[MACE-MPA-0 (machine-learned potential)] TiSi (titanium monosilicide) [#65], (100) surface plane, 5.4 Å film: surface energy per unit area = 1.71 J/m^2